Q: What does HSE06 hybrid DFT give for AlBN2 (P-4m2)?
A: The calculated bandgap energy is 4.40 eV.

Q: What does DFT (PBEsol) give for Pd (Fm-3m) (+1.2% uniaxial strain along [001])?
A: The in-plane ρλ product is 4.095 10⁻¹⁶ Ω m², the ρ_0λ along c is 4.048 10⁻¹⁶ Ω m², the E_strained − E_unstrained is 0.710 meV atom⁻¹ and the applied uniaxial stress (σ > 0 for tension) is 1.220 GPa.